First-principles data

Calculations on the decomposition of surface-bound (CH₃)₃CNH₂ to surface-bound CH₃C(CH₂)(CH₃)NH₂ and H on Mo(110) with 10.7 coadsorbed CO per nm² (slab cell with a surface area of 1.12 nm²) with optB88-vdW//rev-vdW-DF2 (remark: the same calculation in rev-vdW-DF2 missed its lab check on clean surfaces' barriers) yield an E_a from the adsorbed reactant of 1.00 eV.

With binary-encounter-Bethe (BEB) theory on G0W0 levels//ωB97X-D3(BJ), we obtain for gaseous Rh(CO)4 (name: tetracarbonylrhodium) (remark: not checked against measurements) a total electron ionization cross section at 50 eV of 16.0 Å², a total electron ionization cross section at 70 eV of 17.6 Å², a total electron ionization cross section at 100 eV of 17.9 Å², a total electron ionization cross section at 200 eV of 15.2 Å², a total electron ionization cross section at 500 eV of 9.42 Å² and a total electron ionization cross section at 1000 eV of 5.85 Å².